β1-Cu3Al (space group Fm-3m), Ru substituting for Al, 1 in 8 by DFT (LDA) → density of states within about 0.4 eV of the Fermi level 0.336 states/eV per atom
Mo3NbS3Se5 (space group No. 8), Br_Se (site 3 of 5), 1 out of 10 by r2SCAN+D3(BJ)+SOC → density of states within about 0.4 eV of the Fermi level 0.316 states/eV per atom
D022 Al3Nb by optB88-vdW → density of states within about 0.4 eV of the Fermi level 0.171 states/eV per atom
PdCu5Zn6 (space group Cmmm), neutral C interstitial, 36-atom cell by HSEsol → density of states within about 0.4 eV of the Fermi level 0.222 states/eV per atom
WFeMn2O6 (space group No. 146) by DFT-r2SCAN (remark: doubtful: the run may have ended in a false, metastable or unconverged electronic or spin state) → density of states within about 0.4 eV of the Fermi level 0.322 states/eV per atom, spin polarisation near the Fermi level -98.52 %
4Ha-NbSe2 by DFT (LDA) → density of states within about 0.4 eV of the Fermi level 0.740 states/eV per atom
FeNi6Ge (space group P4/mmm), neutral Ge vacancy, 32-atom cell by DFT-PBEsol → density of states within about 0.4 eV of the Fermi level 0.880 states/eV per atom, spin polarisation near the Fermi level -34.79 %, net spin moment of the cell 22.3 μB, largest spin moment on one atom 2.867 μB
Ti5Si3 (space group No. 140), neutral V_Ti (14-fold site), 32-atom host supercell by HSE03 → density of states within about 0.4 eV of the Fermi level 0.765 states/eV per atom